(1 0 1) PtPd2Al surface (space group I4/mcm, no. 140), 8.9 Å film | PET-OMAD-S (machine-learned potential) | surface energy per unit area 1.59 J/m2
Na6OTe2 (space group P-3m1, no. 164) | r²SCAN+D4 | formation energy -1.18 eV per atom